Calculated properties

Zn<sub>2</sub>Cd<sub>2</sub>S<sub>3</sub>Te [#160], I-on-Te substitution, substituted fraction x = 1/4 by DFT-LDA (remark: doubtful: it includes the strain energy of another functional's geometry) => substitution energy 0.1 eV
γ′-AlNi<sub>3</sub>, Mn-on-Al substitution, substituted fraction x = 1/8 by GGA-PBEsol => substitution energy 1.5 eV
Al<sub>2</sub>NP [#26], O-on-N substitution, substituted fraction x = 1/16 by r²SCAN => substitution energy -1.0 eV
Ca<sub>2</sub>TeF<sub>2</sub> [#139], Ag-on-Ca substitution, substituted fraction x = 1/10 by r²SCAN => substitution energy 4.8 eV